| formula | symmetry | case | method | remark | result |
|---|---|---|---|---|---|
| silicon nitride wet-etch step in which aqueous HF with H3PO4 breaks the Si-N bond of the model cluster Si(NH2)2(OH)-NHSiH3 | - | 3 additional explicit water molecules, 1 M preassociated etchant, alternative associative pathway, not the lowest path found | r²SCAN-D4/SMD//B3LYP-D4 | this method missed its lab check; ωB97M-V's Si-N barriers are far below those from measured etch rates | effective activation Gibbs energy at 25 °C (maximum rise above the lowest preceding minimum, reactants included) 64.8 kJ mol⁻¹ |
| monoclinic HfO2 | P21/c | Ag migration by the interstitial mechanism, path: the lowest for long-range travel within one plane, charge +2 | r2SCAN | a rival form or path lies close; the supercell may bias an open shell's anisotropy; not checked against measurements | lowest principal component of the activation elastic dipole tensor, transition state minus the orientation average of the ground state (positive if the crystal expands) -1.8 eV; intermediate principal value of the saddle-point elastic dipole tensor relative to the orientation-averaged ground state (positive = expansive) 13.1 eV; largest eigenvalue of ΔP_ij = P_ij(saddle) − ⟨P_ij(ground state)⟩ averaged over orientations (positive for lattice expansion) 19.3 eV |
| interstitial H in amorphous In-Ga-Zn oxide (In:Ga:Zn = 2:2:1) | - | charge -1, as a hydroxyl whose O is bonded to Ga at 1.97 Å, Zn at 2.08 Å, In at 2.32 Å, with the next O 1.94 Å from H | r2SCAN | a learned potential made the glass; this method's wavenumbers just missed their lab check | harmonic O–H stretch wavenumber 3317 cm-1; interatomic distance of the O–H bond 0.987 angstrom; Bader net charge on hydrogen 0.61 e |
| indium gallium oxide (amorphous, 1 In per 5 Ga) | - | Ga atom (neighbours O at 1.81, 1.84, 1.85 and 1.86 Å; nearest metal Ga at 2.84 Å; 2.88 Å from the defect) at interstitial H (charge 0; as unbonded H; nearest metals Ga at 2.2 Å, Ga at 2.9 Å, Ga at 3.0 Å, Ga at 3.1 Å and Ga at 3.1 Å) | HSE06 on r²SCAN geometries | a learned potential made the glass; this method's Ga and In couplings were 30 to 70% too small in two measured radicals; the isotropic part lacks core polarization; this form is never the stable one in HSE06 | a_iso for ⁶⁹Ga -14.8 MHz; ⁶⁹Ga principal hyperfine coupling (smallest in magnitude) -13.9 MHz; intermediate-magnitude principal component of the gallium-69 hyperfine interaction -15.1 MHz; ⁶⁹Ga hyperfine principal value (largest in magnitude) -15.3 MHz |
| Ge–O bond rupture in Ge(OH)3-OH on reaction with H3PO4 in aqueous medium | - | 1 M etchant, 3 more waters treated explicitly, associative channel | ωB97M-V/C-PCM//B3LYP-D4 | this method missed its lab check; the change with temperature is unreliable | log10 k (Eyring, per bond, k in s⁻¹, 80 °C, 1 M etchant) 7.4; log10 k (Eyring, per bond, k in s⁻¹, 160 °C, 1 M etchant) 6.4 |
| one Ti atom on free-standing monolayer h-BN with a 21.8° tilt boundary of pentagons and heptagons, with N-N bonds | - | - | RPBE on r²SCAN+rVV10 geometries | not checked against measurements; a lower path may be missing; a trap on the path costs more to leave; from below, a trap on the path costs more to leave; the highest hop lies on one face, not in the crossing | top-to-bottom penetration barrier (E_b) from the as-landed adsorbed state 0.91 eV; E_a for penetration of the sheet from below, from the landing site 0.96 eV |
| α-quartz SiO2(0001) surface with 9.7 geminal OH groups per nm² | - | etch step (*O)2SiF2 + Cl2(g) → (*O)SiClF2 + *OCl (Cl2 breaking the Si-O back bond), A_cell = 1.44 nm² | transition-state theory on RPBE//r²SCAN+rVV10 | r2SCAN+rVV10 missed its lab check on barriers; a lower path may exist | decadic logarithm of the barrier-crossing frequency per vacant site in s⁻¹ from the gas at 1 Torr and 25 °C -49.8; decadic logarithm of the barrier-crossing frequency per vacant site in s⁻¹ from the gas at 1 Torr and 250 °C -27.7; decadic logarithm of the barrier-crossing frequency per vacant site in s⁻¹ from the gas at 1 Torr and 600 °C -15.7 |
| electron-induced ion-pair dissociation of gaseous Mo(C4H6)(CO)2 into CO⁺ and Mo(C4H6)(CO)⁻ | - | ligand: butadiene | ωB97M-V//ωB97X-D3(BJ) | not checked against measurements; a ground state's spin is unsure | thermodynamic threshold energy at 0 K 15.24 eV |
| the gas-phase reaction SeH(iBu) → SeH2 + Me2C=CH2 | - | - | ωB97M(2)//PBE0-D3(BJ) | not checked against measurements | reaction enthalpy ΔH_r at T = 298 K 69.9 kJ mol⁻¹ |
| amorphous InGaZnO4 (cooled at 270 K/ps) | - | Ga atom (bonded to 4 O; 3.82 Å from the defect) at interstitial H (charge +1; as a hydroxyl; nearest metals Ga at 2.5 Å, Zn at 2.5 Å, Ga at 2.7 Å, Ga at 3.4 Å and In at 3.4 Å) | HSE06 on r²SCAN geometries | such values missed their lab check; a learned potential made the glass | ⁷¹Ga NMR quadrupolar coupling parameter C_Q -24.7 MHz |
| Σ3 (110) twist grain boundary in rock-salt TiN | - | - | PBEsol + Landauer transport | the same calculation in r2SCAN missed its lab check on pure metals' clean boundaries | Sharvin-corrected specific resistance 2.77 fΩ m²; mean reflection coefficient for electrons 77.7 %; areal Landauer conductance 0.2806 ×10¹⁵ S/m² |
| polar Pca2₁ phase of ZrO2 with 3.12 cat.% Lu and 3.12 cat.% Ta | - | zero stress, one Zr30LuTaO64 special quasirandom structure (SQS) | HSE06 | not checked against measurements | ε_∞ (mean) 4.68 |
| H-covered Ge(001)-2×1, with its top layer of Si | - | band of the scissor of SiH2 bonded to two Ge (2 modes per cell) at the reacting site before the step H* + H* → H2(g) (with both atoms from the first of two neighbouring top atoms that aren't dimerised (SiH-H and SiH-H); each site atom also has an outer H), 2.6 nm² per periodic cell | PBEsol | not checked against measurements; rough, from few k-points | I_IR per cell (in-plane, x + y) 14 km/mol |
| bare Ru(0001) | - | reaction HfCp(NMe2)3 → C11H22HfN3* + H* (by C-H scission; HfCp(NMe2)3 = (cyclopentadienyl)tris(dimethylamido)hafnium) at a full inhibitor layer of butanoic acid (bound by nPrCOOH → C4H7O2* + ½ H2; 6.3 per nm²), 1.57 nm² cell, gas at 10 Pa | transition-state theory on optB88-vdW//r²SCAN+rVV10 | not checked against measurements; a surface atom is drawn up, over an unknown barrier; from a constrained structure, not a true saddle; the final products' energy is unknown; with estimated vibrations | log10 of the net rate per site in s⁻¹ at 150 °C, ignoring competing reactions -91.5; log10 of the net rate per site in s⁻¹ at 250 °C, ignoring competing reactions -75.3; log10 of the net rate per site in s⁻¹ at 350 °C, ignoring competing reactions -64.3 |
| bond-breaking step N2H4* → NH2NH* + hydrogen adatom on rhodium (111) with a preadsorbed CH2CHCH2 density of 2.0 nm⁻² | - | slab cell with a surface area of 1.01 nm² | optB88-vdW//rev-vdW-DF2 | the same calculation in rev-vdW-DF2 missed its lab check on clean surfaces' barriers | energy barrier for the surface reaction from the adsorbed initial state 0.77 eV; reverse barrier height, E_b,rev, from products at infinite separation on the surface 1.14 eV; ΔE_a,app (covered − clean), with gas-phase reference states 0.22 eV |
| the transition state of the gas-phase abstraction Ir(MeCp)(chd) + H → Ir(cyclo[C(CH2)CHCHCHCH])(chd) + H2 | - | doublet path; chd: 1,3-cyclohexadiene | ωB97X-D3(BJ) | - | C-H distance (breaking bond) 1.31 angstrom; Mayer bond order for the C-H bond being cleaved 0.54; H–H bond-forming distance 0.98 angstrom; MBO of the forming H–H bond 0.46 |
| CH3OH on Cl-precovered Ir(111) (7.8 Cl/nm²) | - | slab cell with a surface area of 1.03 nm² | optB88-vdW//rev-vdW-DF2 | the same calculation in rev-vdW-DF2 missed its lab check on clean surfaces; the layer rearranges into a higher form than its reference, and a lower one may exist; the search may have missed a lower arrangement of the layer | energy of adsorption (negative = exothermic) -0.69 eV; change in adsorption energy relative to the clean surface (positive = weaker binding) 0.03 eV |
| one magnesium atom incorporated on the iridium sublattice of IrSi at 0.6 Å below the silicon-terminated (011) face | - | magnesium atom shifts off its nominal site on relaxing, crystal axes b < a < c | rev-vdW-DF2 | - | height h of Mg above the top atoms of the bare surface 0.43 angstrom; displacement Δr of Mg from its nominal lattice site 1.10 angstrom; nearest-neighbor Mg–Ir distance 2.66 angstrom; nearest-neighbor Mg–Si distance 2.67 angstrom; net charge on magnesium (Bader partitioning) 1.44 e; largest atomic displacement in the host lattice 0.32 angstrom |
| bare Mo(110) | - | C atom (bonded to 3 C and Ru; C-C 1.43 to 1.50 Å, C-Ru 2.16 Å) of intact adsorbed (2,4-dimethylpentadienyl)(ethylcyclopentadienyl)ruthenium, coverage 0.89 per nm² | r²SCAN on r²SCAN+rVV10 geometries | partly dissociated, with a bond stretched by over 18% | ground-state Bader charge of C -0.08 e; q_Bader(C) with the core hole (hole charge included) -1.21 e; screening electrons gained by the adsorbate with the core hole (Bader count, which overstates charge transfer) 0.87 |
| c-[C(CH2)CCHCHCH]* + O* → c-[C(CH)CCHCHCH]* + OH* on Pt(111) | - | - | rev-vdW-DF2 | this method missed its lab check | E_a relative to separately adsorbed reactants 1.67 eV |
| reaction TiCl4* + Si* → TiCl3* + SiCl* on Si/Ti-terminated C54-TiSi2(131) (axes a < b < c) | - | - | RPBE//rev-vdW-DF2 | the barrier may be too low, as DFT didn't follow the whole path | E_a relative to separately adsorbed reactants 0.73 eV |
| cleavage of one H atom from adsorbed CH3CHNCH3 to form CH3CNCH3* and H* on the Sc/Si termination of ScSi(010) (axes chosen so that c < a < b) | - | - | r²SCAN+rVV10//rev-vdW-DF2 | not checked against measurements; the program warned about an electronic state | ΔE_rxn (species adsorbed separately) -0.01 eV |
| Sn_i in CDO (SiCOH), CH3/Si = 2/3 | - | q = 0, average of the lowest-energy sites of the cells | r2SCAN | not checked against measurements; the glass is a bond-switching model | incorporation energy with respect to bulk Sn 2.14 eV; solution energy relative to a free Sn atom -0.99 eV |
| tetragonal BTO | - | W(Ba) | HSE06 | the perfect host is probably unstable at 0 K; a charge may not be stable | no-phonon line energy for hole trapping by the defect in charge state +3 2.34 eV; relaxation energy for hole capture in charge state +3 0.84 eV; average phonon energy ⟨ħω⟩ for hole trapping at a defect of charge +3 77 meV; classical activation barrier to radiationless hole capture at a centre of charge +3 0.66 eV; peak emission energy E_em for hole capture at charge +3 (if radiative) 1.50 eV; emission FWHM at 300 K for hole capture in charge state +3 0.63 eV |
| OH-terminated amorphous Ta2O5 (4.7 OH nm⁻²) | - | bis(ethylcyclopentadienyl)ruthenium adsorbed on a full inhibitor layer of butanethiol (bound by BuSH + OH* → C4H9S* + H2O; 3.1 per nm²), in-plane cell area 1.27 nm² | optB88-vdW//r²SCAN+rVV10 | not checked against measurements; one patch of a glass that a learned potential made; the slab has a lower form | ΔE_ads for the molecularly adsorbed state (negative = stable) -1.07 eV |
| lone Mn atom on free-standing graphene with a 4-vacancy cluster comprising one C site and its three adjacent sites | - | adsorption configuration, supercell of 68 atoms excluding the adatom | r²SCAN+rVV10 | - | work function on the adatom side of the sheet 4.38 eV |
| H-covered Si(110) | - | band of the Si-H stretch of SiH bonded to Ge and two Si (one mode per cell) at the reacting site after the step H* + H* → H2(g) (at two bonded surface atoms (Ge-H and Ge-H)), 1.3 nm² cell | rev-vdW-DF2 | the product may have lower forms | harmonic normal-mode frequency 2049 cm-1 |
| Al(C2H5)(EtCp) adsorbed on Al/Ni-terminated NiAl(110) | - | - | RPBE//rev-vdW-DF2 | the same calculation in rev-vdW-DF2 missed its lab check | formation energy (reference species: Al(s), CH4(g), H2(g)) 9.51 eV |
| Sn on the Si site at the (110) twin boundary in MnP-type NiSi | - | 2.94 at/nm² of solute | r²SCAN + Landauer transport | this method missed its lab check on pure metals' clean boundaries; may not be converged | change in specific resistance relative to the clean grain boundary 0.26 fΩ m²; Sharvin-corrected specific resistance 1.44 fΩ m²; mean reflection coefficient for electrons 46.5 %; areal Landauer conductance 0.3238 ×10¹⁵ S/m² |
| W(110) (clean) vs. a-SiO2 (4.1 OH nm⁻²) | - | initial uptake of trichloro(cyclopentadienyl)hafnium after the inhibitor acetylacetone (enol) (100 Pa; a full layer wherever it stays), under 10 Pa of precursor | transition-state theory on r²SCAN+rVV10 (no better than guessing on published processes) | this method missed its lab check on sticking probabilities; first steps on ideal surfaces, not a film's selectivity; one patch of a glass that a learned potential made; the limits are for a further step that takes 1 s or no time; the slab has a lower form; this approach missed its lab check on selectivity; uptake on SiO2 may be too low; uptake on W(110) is rough | lower limit of log10 of the uptake-rate ratio W(110)/SiO2 at 150 °C -21.2; lower limit of log10 of the uptake-rate ratio W(110)/SiO2 at 250 °C -17.7; lower limit of log10 of the uptake-rate ratio W(110)/SiO2 at 350 °C -16.8; upper limit of the common logarithm of the uptake rate on W(110) divided by that on SiO2, 150 °C -19.2; upper limit of the common logarithm of the uptake rate on W(110) divided by that on SiO2, 250 °C -15.4; upper limit of the common logarithm of the uptake rate on W(110) divided by that on SiO2, 350 °C -12.8 |
| GaN(0001) with 75% of the surface Ga atoms bearing OH and 25% bearing H2O | - | reaction OH* + BuSH → SBu* + H2O (BuSH = butanethiol), supercell area 1.05 nm², p_gas = 10 Pa | transition-state theory on optB88-vdW//r²SCAN+rVV10 | r2SCAN+rVV10 missed its lab check on sticking probabilities; a lower path may exist; other bonds change too; the polar slab has an unscreened field; the slab has a lower form | log10 of the net rate per site in s⁻¹ at 150 °C, ignoring competing reactions -8.4; log10 of the net rate per site in s⁻¹ at 250 °C, ignoring competing reactions -7.3; log10 of the net rate per site in s⁻¹ at 350 °C, ignoring competing reactions -6.5; log10 of the net rate per site in s⁻¹ at 450 °C, ignoring competing reactions -6.0 |
| isolated neutral Br–Kr atom pair | - | lowest-energy state found, μ > 0 for Kr(δ+) polarity | scalar-relativistic r²SCAN | - | μ(R = 1.3 Å) 0.15 D; μ(R = 1.4 Å) 0.15 D; μ(R = 1.5 Å) -0.09 D; μ(R = 1.6 Å) -1.01 D; μ(R = 1.8 Å) 1.36 D; μ(R = 2 Å) 2.01 D |